DFT results

We ran r2SCAN on a neutral O vacancy (site 3 of 3) in θ-Al2O3 [C2/m] (30-atom cell, O-rich) and found that its energy of formation is 7.19 eV.

When a neutral vacant phosphorus site (Va_P) in AlPS₂Se₂ [P-4, #81] (24-atom supercell, referenced to the pure elements) is calculated with PBE+D3 (remark: doubtful: it includes the strain energy of another functional's geometry), the energy of formation is 3.88 eV.

When a neutral zinc-on-indium antisite (Zn_In) in cubic spinel ZnIn₂O₄ (28-atom supercell, referenced to the pure elements) is calculated with PBE+D3(BJ) (remark: doubtful: it includes the strain energy of another functional's geometry), the energy of formation is 2.15 eV.

When a neutral nitrogen-on-carbon antisite (N_C) in TiVCN [P4/mmm, #123] (32-atom supercell, referenced to the pure elements) is calculated with PBEsol, the energy of formation is -1.59 eV.

When a neutral vacant selenium site (Va_Se) (site 2 of 4) in InGa₃Se₄ [P3m1, #156] (32-atom supercell, referenced to the pure elements) is calculated with SevenNet-l3i5+D3(BJ) (machine-learned potential), the energy of formation is 2.48 eV.

When a neutral selenium-on-tellurium antisite (Se_Te) in PtSeTe [P3m1, #156] (27-atom supercell, referenced to the pure elements) is calculated with PBEsol, the energy of formation is 0.06 eV.

When a neutral O interstitial in ZrSiC2 [R3m] (28-atom cell, from the pure elements) is calculated with PBEsol, the energy of formation is -2.48 eV.

We ran MACE-MPA-0 (machine-learned potential) on a neutral vacant arsenic site (Va_As) in InGaPAs [Pmm2, #25] (32-atom supercell, referenced to the pure elements) and found that its energy of formation is 1.99 eV.

We ran PBEsol+D3(BJ) on a neutral vacant carbon site (Va_C) (site 1 of 6) in GeSi₅C₆ [P3m1, #156] (48-atom supercell, referenced to the pure elements) (remark: doubtful: it includes the strain energy of another functional's geometry) and found that its energy of formation is 2.34 eV.

We ran PBEsol on a neutral Te vacancy in InAlCTe [R3m] (28-atom cell, from the pure elements) (remark: doubtful) and found that its energy of formation is -1.03 eV.

When a neutral vacant selenium site (Va_Se) (site 3 of 3) in Ta₂W₂S₅Se₃ [Cm, #8] (24-atom supercell, referenced to the pure elements) is calculated with LAK (remark: doubtful: it includes the strain energy of another functional's geometry), the energy of formation is 1.83 eV.

When a neutral vacant gallium site (Va_Ga) in GaAlO₃ [R32, #155] (40-atom supercell, referenced to the pure elements) is calculated with LDA (remark: doubtful: it includes the strain energy of another functional's geometry), the energy of formation is 9.60 eV.

We ran LDA on a neutral Ge vacancy in GeSi2 [Imm2] (30-atom cell, Si-rich) (remark: doubtful: it includes the strain energy of another functional's geometry) and found that its energy of formation is 3.74 eV.

When a neutral Cl interstitial in TlCl [Fm-3m] (32-atom cell, Cl-rich) is calculated with LDA (remark: doubtful: it includes the strain energy of another functional's geometry), the energy of formation is -0.11 eV.

When a neutral vacant palladium site (Va_Pd) in Ti₂IrPdSi₄ [Pm, #6] (32-atom supercell, referenced to the pure elements) is calculated with r2SCAN, the energy of formation is 0.93 eV.

When a neutral vacant molybdenum site (Va_Mo) in La₂TiMoN₄ [P-6m2, #187] (32-atom supercell, referenced to the pure elements) is calculated with r2SCAN (remark: doubtful: it includes the strain energy of another functional's geometry), the energy of formation is 4.88 eV.